crystal, symmetry, case, method, calculated energy gap between occupied and unoccupied states [eV]
In5As2Sb3, Cm, "neutral Sb vacancy (site 1 of 3), 30-atom cell", DFT-PBE, 0.000